r2SCAN meta-GGA predicts that the neutral W vacancy (V_W) (site 3 of 3) in Ta2NbW3C6 (Cm) (24-atom supercell, referenced to the pure elements) has an energy of formation of 4.93 eV. DFT-LDA gives a (001)-oriented NaCl-type neptunium monosulfide surface (8.1 Å thick) (remark: doubtful: the cell isn't fully relaxed) a surface energy σ of 1.26 J m-2.